Simulation summary

cubic TiTaRe2 (Fm-3m, cubic) by DFT (r2SCAN) -> volume 15.6 Å³/atom
cubic zinc thioaluminate (Fd-3m, cubic) by hybrid DFT (HSE06) -> calculated band gap 3.47 eV; vs experimental value: band gap = 3.42 eV (spinel)
orthorhombic TaW3(110) surface (Immm, orthorhombic) by DFT (r2SCAN) -> surface energy 3.77 J/m2
Ba3Th3Cu6Sb8 (R3) by r2SCAN+rVV10 -> density 8.25 g/cm³, cohesive energy 4.40 eV/atom